When the reaction Si-OH + CH3OH → Si-OCH3 + H2O of one molecule with one Si-OH bond in OH-containing amorphous SiO₂ (OH/Si molar ratio 1/6, cell composition Si₃₆O₇₅H₆) (cleavage of one 1.61 Å bond chosen for a low-lying transition state, between an attacked Si bonded to 4 O and a leaving O bonded to 1 H and 1 Si with a bond angle of 121°) is calculated with r2SCAN+rVV10 (remark: this method missed its lab check on reaction energies; the glass is a bond-switching model; includes a lasting rearrangement of the glass), the Δ_rG at 25 °C and gas partial pressures of 1 bar each, with the by-product released as a gas is 0.35 eV, the Δ_rG at 400 °C and gas partial pressures of 1 bar each, with the by-product released as a gas is 0.41 eV and the Δ_rG at 900 °C and gas partial pressures of 1 bar each, with the by-product released as a gas is 0.47 eV.
When the reaction Se-Se + HBr → Se-Br + H-Se of one molecule with one Se-Se bond in GeSe₂ with an amorphous structure (at one 2.41 Å bond picked for a low transition state, with the attacked Se bonded to 1 Ge and 1 Se, and the leaving Se to 1 Ge and 1 Se at an angle of 86° to the bond) is calculated with r2SCAN+rVV10 (remark: this method missed its lab check on reaction energies; a learned potential made the glass), the change in Gibbs free energy on reaction at 1 bar per gaseous species and 25 °C is 1.07 eV, the change in Gibbs free energy on reaction at 1 bar per gaseous species and 400 °C is 1.59 eV and the change in Gibbs free energy on reaction at 1 bar per gaseous species and 900 °C is 2.25 eV.
We ran r2SCAN+rVV10 on the reaction Al-O + HCl → Al-Cl + H-O of one molecule with one Al-O bond in Al₃O₃N with an amorphous structure (cleavage of one typical 1.83 Å bond between the attacked Al (bonded to 4 O, 1 N) and O (bonded to 3 Al, at 114° and 129° to the cleaved bond)) (remark: this method missed its lab check on reaction energies; a learned potential made the glass; other bonds change too; the search is unsure in glasses with a metal; the molecule falls apart with no barrier; the attacked bond doesn't fully break) and found that its change in Gibbs free energy on reaction at 1 bar per gaseous species and 25 °C is 3.52 eV, its change in Gibbs free energy on reaction at 1 bar per gaseous species and 400 °C is 4.15 eV and its change in Gibbs free energy on reaction at 1 bar per gaseous species and 900 °C is 4.96 eV.
When the reaction Si-C + CH3OH → Si-OCH3 + H-C of one molecule with one Si-C bond in amorphous hydrogenated silicon carbide (a-SiC:H) containing 42 at.% hydrogen (Si₄₀C₄₄H₆₀ model) (at a representative 1.89 Å Si–C bond, with the attacked Si coordinated by 4 C, and the leaving C by 2 H and 2 Si at 105°, 107° and 115° to that bond) is calculated with r2SCAN+rVV10 (remark: this method missed its lab check on reaction energies; the glass is a bond-switching model; other bonds change too), the change in Gibbs free energy on reaction at 1 bar per gaseous species and 25 °C is 2.01 eV, the change in Gibbs free energy on reaction at 1 bar per gaseous species and 400 °C is 2.74 eV and the change in Gibbs free energy on reaction at 1 bar per gaseous species and 900 °C is 3.68 eV.